Calculated properties

With ωB97X-D3(BJ), we obtain for gaseous CoCp(NMe3)⁻ (quartet, in loosely held pieces, anion of: (cyclopentadienyl)(trimethylamine)cobalt) (remark: the ion is at best metastable) a q_Hirshfeld(Co) of -0.35 e and a Hirshfeld spin density on Co of 2.75.